First-principles data

Sr₃CoFe₂O₆ (space group P4/mmm) / PBE / calculated band gap 0.00 eV
Pb₂HfTiO₆ (space group P4/mmm) / PBE / calculated band gap 1.68 eV